Diffusion of interstitial Ar in TiSi2 (Cmcm, No. 63) (fast direction [001], Ar kicking out Si, p_Ar = 1 bar, dilute-solution limit without compound formation) was studied in PBEsol + harmonic transition-state theory on rescaled r2SCAN geometries and vibrations (remark: not checked against measurements; the lowest interstitial has a host atom off its site, which may take a high barrier to reach; the small cell strains the interstitial, raising its energy; the small cell strains the saddle, raising its energy; the barrier within one plane is at rougher settings; one saddle of the network is mostly a move of host atoms, with an assumed prefactor; one hop wasn't confirmed by a DFT saddle, so a barrier may be higher; a lower path may have been missed; reaching this path from the most stable site may cost more), where its log₁₀[Φ/(atoms m⁻¹ s⁻¹)] at 100 °C equals -141.5, its log₁₀[Φ/(atoms m⁻¹ s⁻¹)] at 400 °C equals -71.8 and its log₁₀[Φ/(atoms m⁻¹ s⁻¹)] at 800 °C equals -39.4.
a polar orthorhombic Hf0.5Zr0.5O2(001) thin film (space group Pca2_1) with silicon-terminated CoSi2(001) top and bottom electrodes shorted together (8 cation planes thick, ordered alloy, fluorite-type CoSi2 strained to fit the film, abrupt single-domain model, polarization counted from cubic fluorite, with 1 O added for each outermost cation at its top interface) was studied in TASK on r2SCAN+rVV10 geometries (remark: not checked against measurements; the electrode is strained by up to 5.1%; an electrode reconstructed), where its interface-averaged electron Schottky barrier in the up-polarized state minus that in the down-polarized state equals -0.17 eV.
Within r2SCAN + one-dimensional multiphonon theory with HSE06 coupling, Al_Hf-Va_O in baddeleyite-type HfO2 (O site in a shell of 4 Hf, mean radius 2.20 Å, charge states 0 and -1 with net moments of 1 μB and 0 μB respectively, the 0 state being metastable) (remark: such values missed their lab check badly, and real capture can be far faster) is found to have a direct multiphonon electron capture cross-section at 300 K, charge state 0 of 9.5e-16 cm².
the saddle point for the gas-phase SiCl2(CH2CH3)2 + Zn(C2H5)2 → SiCl(CH2CH3)3 + Zn(C2H5)Cl ligand-exchange reaction (singlet pathway) was studied in ωB97X-D3(BJ), where its unsigned imaginary frequency νi equals 175 1/cm and its net charge of the first reactant fragment from Hirshfeld population analysis equals -0.06 e.
the gas-phase dissociation MgCp(SiH3)⁻ → Mg(SiH3) + Cp⁻ was studied in ωB97M-V//ωB97X-D3(BJ) (remark: not checked against measurements), where its dissociation energy D_0 equals 1.98 eV.
Within rev-vdW-DF2//r2SCAN+rVV10, the reaction HCl(g) → HCl(surface, split or whole) on HCl-dosed hydroxylated m-ZrO2(001), 7.5 bridging OH/nm² before dosing and 3.7 HCl/nm² adsorbed (1.07 nm² surface cell) (remark: not checked against measurements) is found to have an average reaction energy from zero to this coverage of -1.27 eV and an average reaction energy from 1.9 per nm² to this coverage of -1.15 eV.
Within HSE06, F on O's site next to a vacancy of O in α-quartz GeO2 (P3121) (charge 0, spin 1/2, about C1 symmetry, nucleus: O with 2 Ge at 1.73 to 1.78 Å, 1.78 Å from the atom with the most spin, the lower in isotropic coupling's size of 2 such) (remark: this charge is never the stable one) is found to have a ¹⁷O A-tensor eigenvalue of smallest magnitude of -19.7 MHz, an intermediate-magnitude principal value of the ¹⁷O hyperfine tensor of -20.5 MHz, a largest-magnitude principal value of the ¹⁷O hyperfine tensor of -44.5 MHz and a core-polarisation term of the isotropic ¹⁷O HFCC of 6.11 MHz.
Within ωB97M-V/SMD//B3LYP-D4, the second intermediate in the aqueous cleavage of the Si-Sb bond of SiF3-SbH2 (a cluster model of antimony-doped silicon) by OH⁻ (3 further explicit waters, etchant at 1 mol/L, associative path; at this point: with the bond broken and a new group on the center) is found to have a q_IAO(central Si) of 2.12 e, a net atomic charge of the leaving Sb from IAO population analysis of -0.57 e and a Si-O WBO (newly formed bond) of 0.90.
Si_C-C_i in cubic diamond (C) (charge +1, C1 but nearly Cs symmetry, local vibrational mode: the highest of 3, mainly a stretch of C-C) was studied in r²SCAN, where its harmonic vibrational frequency shift on substituting ¹³C for the defect's ¹²C equals -36.3 1/cm and its Δω_harm (¹²C→¹³C, one C at 1.30 Å from defect C) equals -31.0 1/cm.
Within r2SCAN + harmonic transition-state theory, an O dangling bond (backed by one Si) near the interface of SiO2 on the polar faces of 4H-SiC (3.3 Å into the amorphous SiO2 from interface 1, the Si face, (0001), of 4H-SiC against SiO2, total charge +1, reaction: among the atoms of O-H + H on an anion, a step that breaks Si-C, O-H and O-H and forms C-H and O-H) (remark: one path at one site in one model; a more direct path may be much lower; an end point may not be fully relaxed; more than one step, with one saddle converged; only H's modes are counted; no tunnelling; the same calculation in HSE06 missed its lab check) is found to have a forward kinetic isotope effect, kH/kD, at 125 °C of 4.0 and a forward kinetic isotope effect, kH/kD, at 400 °C of 2.3.
An In atom (bonded to 6 O; 3.54 Å from the defect) at an O vacancy holding one H (charge -1; as H on metal; the missing O was bonded to 1 In, 1 Ga and 2 Zn; nearest metals Ga at 1.8 Å, Zn at 1.8 Å, In at 2.4 Å, Zn at 2.4 Å and Ga at 2.6 Å) in amorphous In-Ga-Zn oxide (In:Ga:Zn = 3:2:1) was studied in HSE06 on r2SCAN geometries (remark: such values missed their lab check, which had only other elements; a learned potential made the glass; it may ionize in a larger cell; metals trap two of the electrons, and in HSE06 such forms are almost never as stable as charge +1), where its C_Q(¹¹⁵In) equals 118 MHz.
An O atom (bonded to 2 In and 1 Ga; 2.57 Å from the defect) at interstitial H (charge -1; as a hydroxyl; nearest metals Ga at 2.5 Å, In at 2.5 Å, In at 2.7 Å, In at 2.7 Å and In at 2.8 Å) in amorphous In-Ga oxide (In:Ga = 1:1) was studied in r²SCAN (remark: such values missed their lab check; a learned potential made the glass; it may ionize in a larger cell; metals trap two of the electrons, and in HSE06 such forms are almost never as stable as charge +1; includes a lasting rearrangement of the glass), where its ¹⁷O QCC (C_Q) equals 5.00 MHz and its quadrupolar asymmetry equals 0.15.
Zn substituting for Al at the Σ5 (310)[001] symmetric tilt grain boundary in θ-CuAl2 (substitutional at the most open Al site, one solute per 0.91 nm²) was studied in r²SCAN (remark: not checked against measurements), where its E_seg relative to a substitutional site in bulk CuAl2 (negative if bound) equals -0.19 eV.
H_i defect in amorphous In-Si-Zn oxide, cation ratio In:Si:Zn = 3:1:2 (4-site mean, 2 In around the site, Fermi level at the CBM, chemical potential μ = ½E(H2)) was studied in HSE06 (remark: a learned potential made the glass; not checked against measurements), where its defect formation energy for q = -1, with only the hydride counted at q = -1 equals 0.66 eV.
H transfer from the CH3CH(CH2)CH3 ligand of adsorbed Ru(CH3CH(CH2)CH3)F4 to the Al/Ru-terminated RuAl(110) surface, giving Ru(CH3C(CH2)CH3)F4* + H* was studied in r2SCAN+rVV10//rev-vdW-DF2 (remark: this method puts whole depositions too far uphill; the slab's lower magnetic state isn't used), where its reaction energy with each species adsorbed separately equals -0.80 eV.
Within r2SCAN on HSE06 geometries, Al_Si-Al_Si in zircon-type ZrSiO4 (charge -1, spin 1/2, about Cs symmetry, nucleus: Al with 4 O at 1.73 Å, part of the defect, 3.3 Å from the atom with the most spin) (remark: this charge is never the stable one) is found to have a ²⁷Al nuclear quadrupole coupling constant (NQCC) of -9.26 MHz and a site spin magnetisation (Voronoi-cell integration) of -0.002 electrons.
Within r2SCAN+rVV10, a vacuum-separated Hf0.5Zr0.5O2 (010) slab containing 6 cation layers and constructed from the monoclinic structure (space group P21/c) (alternating Hf and Zr planes, 2 O per surface per 27 Å² cell replaced by 2 F each) (remark: not checked against measurements) is found to have a mean bond length of F bound to 1 cation (at the face with the higher vacuum level) of 1.89 Å, a mean Bader charge of F bound to 1 cation (at the face with the higher vacuum level) of -0.65 e, a mean bond distance from F to its 2 nearest-neighbor cations at the surface where the vacuum level is higher of 2.10 Å, a mean Bader charge qB of fluorine with 2 cation neighbours at the face where the vacuum level is higher of -0.73 e, a mean bond distance from O to its 3 nearest-neighbor cations at the surface where the vacuum level is higher of 2.09 Å and a mean Bader charge qB of oxygen with 3 cation neighbours at the face where the vacuum level is higher of -1.30 e.
Mn on W's site beside O on Se's site in free-standing monolayer 2H-WSe2 was studied in dielectric-dependent range-separated hybrid r2SCAN, where its preferred charge state when the Fermi level lies at the middle of the band gap equals 0.00 e, its most positive thermodynamically stable charge equals 1 e and its minimum stable defect charge q_min equals -1 e.
Within G0W0@ωB97X-D3(BJ)//ωB97X-D3(BJ), gaseous SiF2(NH3) (name: amminedifluorosilicon) (remark: not checked against measurements) is found to have a binding energy of the occupied level numbered 10 from the HOMO, degenerate sets counted once of 29.9 eV and a binding energy of the occupied level numbered 11 from the HOMO, degenerate sets counted once of 36.1 eV.
Within PBEsol, B in place of Si at the coincidence heterointerface of tetragonal WSi2(110) and Si-terminated zinc-blende (3C) SiC(111) (Γ = 1/0.71 atoms/nm², 4:9 interface supercell, twisted by 0.2°, SiC lattice strained -1.7% and -2.5%) (remark: the same calculation in r2SCAN missed its lab check; an idealized interface, with no sites tried inside the SiC; includes a transfer of charge that parted faces wouldn't have) is found to have a change in ideal work of separation per segregant atom, Rice-Wang thermodynamic model, segregant on the SiC fracture surface (negative if embrittling) of -1.04 eV.
the Si(CH3)2-O Si-O bond of the ring Si(CH3)2O(SiH2O) (a low-k organosilicate cluster model) cleaved by HF2⁻ in water (associative pathway, 3 additional explicit waters, etchant concentration 1 mol/L) was studied in ωB97M-V/SMD//B3LYP-D4 (remark: this method missed its lab check; no saddle was found, so a constrained structure stands in for it), where its G_rel(TS2) at 25 °C (Si–O bond rupture, isolated reactants = 0) equals 11.3 kJ/mol.
GeH3-SiH3 + NH4⁺/F⁻ (aqueous Ge–Si cleavage, SiGe cluster model) (with 3 extra waters treated explicitly, 1 mol L⁻¹ preassembled etchant, direct pathway involving no adduct) was studied in LC-ωPBE-D3(BJ)/SMD//B3LYP-D4 (remark: this method missed its lab check), where its Gibbs energy change ΔG for forming the prereaction complex from the separated reactants at 25 °C equals 29.3 kJ/mol, its relative free energy of intermediate 1 from the separated reactants, bond broken and center carrying a new group, 25 °C equals 176.3 kJ/mol, its Gibbs free energy change at 25 °C from the separated reactants to the second intermediate, with the bond broken and a new group bonded to the central atom equals 179.0 kJ/mol and its G(product complex) − G(separated reactants) at 25 °C equals 54.2 kJ/mol.
The etch step (*O)3SiF + H2O(g) → (*O)2SiF(OH) + *OH (H2O breaking the Si-O back bond; once the site has reacted with 1 HF) on bare α-quartz SiO2(0001), closed by siloxane bridges (1.44 nm² cell) was studied in transition-state theory on HSE06-D3(BJ)//r2SCAN+rVV10 with a ωB97M-V cluster correction (remark: r2SCAN+rVV10 missed its lab check on barriers), where its common logarithm of the rate in s⁻¹ per empty site for crossing the barrier from the gas at 1 Torr and 25 °C equals -17.0, its common logarithm of the rate in s⁻¹ per empty site for crossing the barrier from the gas at 1 Torr and 250 °C equals -8.8, its common logarithm of the rate in s⁻¹ per empty site for crossing the barrier from the gas at 1 Torr and 600 °C equals -4.3, its log base 10 of the per-second reaction rate constant of the adsorbed species at 25 °C equals -11.3 and its log base 10 of the per-second reaction rate constant of the adsorbed species at 250 °C equals -1.7.
Within PBEsol on HSE06 geometries, Ag_Zn-N_O in wurtzite ZnO (charge +2, spin 1, about Cs symmetry, nucleus: O with 3 Zn at 1.92 to 1.94 Å and 1 Ag at 2.25 Å, 3.24 Å from the atom with the most spin, mean of 2 alike) is found to have a Fermi contact hyperfine coupling a_iso of ¹⁷O of -10.1 MHz, an A_dip(¹⁷O) (A∥ = A_iso + 2A_dip) of -3.56 MHz, a ¹⁷O quadrupolar coupling constant CQ of 2.02 MHz and a site spin magnetisation (Voronoi-cell integration) of 0.045 electrons.
An O atom (bonded to 2 In and 2 Zn; 3.74 Å from the defect) at interstitial H (charge +1; as a hydroxyl; nearest metals Zn at 2.5 Å, In at 2.6 Å, Zn at 2.6 Å, Zn at 2.6 Å and In at 3.0 Å) in amorphous In-Zn-O with In:Zn = 1:2 was studied in r²SCAN (remark: not checked against measurements; a learned potential made the glass; includes a lasting rearrangement of the glass; without the cell's charged background, about 0.2 eV higher per unit of positive charge; with the core hole its sign may differ), where its initial-state contribution to the O 1s binding energy shift from the average over O atoms in the defect-free film equals 0.39 eV and its O 1s binding energy shift in the initial-state approximation, relative to the same atom without the defect equals 0.09 eV.
Within ωB97M-V//ωB97X-D3(BJ), gaseous AlCl(hmds) (name: (bis(trimethylsilyl)amido)chloroaluminium) (remark: not checked against measurements) is found to have an adiabatic electron affinity EA_ad of 2.01 eV.
The recoil ejection of Si from the surface of reconstructed clean β-Si3N4(0001) (kick along the outward normal to the Si atom, which has 3 Si-N bonds to the surface and lies 0.66 Å below the highest atom, 1.50 nm² cell at 0 K, one trajectory after a recoil of 17.81 eV, the departing fragment being the kicked atoms with any ligands that hung on them, less any that have broken away) was studied in r2SCAN molecular dynamics, where its total on-site magnetic moment of the departing fragment's atoms at 44.06 fs equals 0.32 Bohr magnetons, its total on-site magnetic moment of the departing fragment's atoms at 58.09 fs equals 0.13 Bohr magnetons, its total on-site magnetic moment of the departing fragment's atoms at 76.22 fs equals 0.02 Bohr magnetons and its total on-site magnetic moment of the departing fragment's atoms at 87.84 fs equals 0.25 Bohr magnetons.
Within r2SCAN+rVV10, 4-layer GaS with AbbA BccB CaaC AccA stacking (site letters run upward through the stack, cations lowercase and anions uppercase) is found to have an interlayer spacing between layers 1 and 2 from the bottom (nearest atomic planes) of 3.188 Å, an interlayer spacing between layers 2 and 3 from the bottom (nearest atomic planes) of 3.182 Å and an interlayer spacing between layers 3 and 4 from the bottom (nearest atomic planes) of 3.209 Å.
Within r²SCAN, Sb substituting for Si at the coincidence interface of tetragonal MoSi2(110) with TiN(001) (one solute atom per 1.06 nm², matched at 6:12 surface cells, rotated by 1.7°, TiN strained by 2.7% and -3.8%) (remark: this method missed its lab check; an idealized interface, with no sites tried inside the TiN) is found to have a change in ideal work of separation per segregant atom, Rice-Wang thermodynamic model, segregant on the MoSi2 fracture surface (negative if embrittling) of -1.56 eV and a change in interfacial work of separation ΔW_sep per area, solute on the MoSi2 side after fracture of -0.24 J m⁻².
Pb at the Mo(001)/TiN(001) coincidence interface (Γ = 1/0.79 atoms/nm², 8:9 interface supercell, twisted by 45°, TiN lattice strained -0.7% and -0.7%) was studied in r²SCAN (remark: not checked against measurements; an idealized interface, with no sites tried inside the TiN), where its energy change on moving the solute from a substitutional site in bulk Mo to the most stable segregation site equals -1.87 eV.
Within HISS, O_i defect in amorphous In-Ga-Zn oxide, cation ratio In:Ga:Zn = 2:3:1 (at a site where it relaxes in charge state 0 to a peroxide ion, with O–In bonds of 2.11 and 2.17 Å on one O and 2.12 and 2.12 Å on the other) (remark: a learned potential made the glass; not checked against measurements, and a related check on crystals missed; a single hole may be bound too weakly; one site in one model; includes a lasting rearrangement of the glass; a lower form of another sort isn't counted) is found to have an E_CBM - E(-1/-2) of 1.98 eV and an E(-1/-2) - E_VBM of 1.49 eV.
Within LDA, ZrO2 (polar orthorhombic, No. 29) doped with Sc and Mo on 12.5% and 6.25% of the cation sites respectively (mechanically free, single Zr26Sc4Mo2O64 SQS, monodomain, long axis as 1, polarization as 3, sign of P taken from the fluorite reference) (remark: not checked against measurements) is found to have a piezoelectric modulus e33 of -2.00 C m⁻², a piezoelectric modulus e31 of -1.83 C m⁻², a piezoelectric modulus e32 of -2.00 C m⁻², a piezoelectric modulus e15 of -0.33 C m⁻² and a piezoelectric modulus e24 of 0.77 C m⁻².